Computed values

At the derived from HSE06, and from the study of self-trapping (r2SCAN, with the carrier's self-interaction removed), with any spin-orbit correction level, ZnSeO4 (space group I-4) shows a computed E_g (incl. any SOC shift) − STH level depth of 3.21 eV.